Simulation summary

| Compound | Symmetry | Case | Theory | Density of states within about 0.4 eV of the Fermi energy [states/eV per atom] |
|---|---|---|---|---|
| WGeSi | I4mm, no. 107 | - | LDA (VWN) | 0.200 |
| Si2CGe | P3m1 | N substituting for C (site 2 of 2), 1 in 8 | PBEsol | 0.201 |